| formula | space group | theory | remark | E_form [eV atom⁻¹] |
|---|---|---|---|---|
| Al₃GaMg₆O₁₂ | Cm | LDA | doubtful: it includes the strain energy of another functional's geometry | -3.0 |